Simulation summary

Crystal & Case & Functional & Remark & Result \\
\hline
amorphous SiO$_{2}$ with 4.1×10¹⁴ OH/cm² & reaction WF6 → WF5* + F* at a full inhibitor layer of acetic acid (bound by AcOH + OH* → C2H3O2* + H2O; 3.4 per nm²), lateral cell area: 1.45 nm² & r2SCAN+rVV10 & one patch of a glass that a learned potential made; the slab has a lower form & reacting W···O separation at the transition state 1.89 Å; reacting F···Si separation at the transition state 1.61 Å; reacting W···F separation at the transition state 2.53 Å; reacting O···Si separation at the transition state 2.56 Å \\
a-Si$_{3}$N$_{4}$ surface bearing 4.3 NH$_{2}$ groups and 4.3 NH groups per nm² & reaction [C5H7O2]* + WCl5 → Cl* + [C5H7O2]WCl4 at a full inhibitor layer of acetylacetone (enol) (bound by Hacac + NH2* → C5H7O2* + NH3; 3.4 per nm²), less one molecule per cell,, lateral cell area: 1.16 nm² & r2SCAN+rVV10 & one patch of a glass that a learned potential made; the slab has a lower form & reacting W···O separation at the transition state 2.09 Å; reacting Cl···Si separation at the transition state 2.93 Å; reacting W···Cl separation at the transition state 2.39 Å; reacting O···Si separation at the transition state 2.15 Å \\